Computed values

1. PdMnAs in F4̄3m: DFT (PBE) heat of formation -0.17 eV atom⁻¹
2. monoclinic Ta₂NiSe₅: r2SCAN+rVV10 volume 22.2 Å^3/atom
3. Cr5SBr8 in C2/m: r2SCAN meta-GGA volume 26.9 Å^3/atom
4. Th₃Se₂S₄ in P3m1: r2SCAN+rVV10 volume 30.9 Å^3/atom
5. Li₃P (lithium phosphide) in Fm3̄m: LAK calculated E_gap 2.26 eV
6. YO₂H₂I in P2₁/m: r2SCAN+rVV10 heat of formation -2.07 eV atom⁻¹
7. OsZrSi in P6̄2m: DFT (PBE) net magnetic moment μ 0.00 μB per atom
8. Ni₂TiZrSi₂ in Pmn2₁: r2SCAN meta-GGA crystallographic density Dx 6.21 g/cm³, energy above the lowest-energy combination of other phases 19 meV per atom, cohesive energy (E_coh) 5.72 eV atom⁻¹, N(EF) 0.12 per eV per atom